BaMg2Sb2 (P-3m1, #164) / r²SCAN+rVV10 / G: 28 GPa / E: 68 GPa
V5Si3B (P6_3/mcm, #193) / r2SCAN / G: 155 GPa / E: 376 GPa
Cd2PtO4 (Pbam, #55) / r2SCAN / G: 55 GPa / E: 148 GPa
Ti4CrGe3 (P-31m, #162) / r2SCAN / G: 84 GPa / E: 207 GPa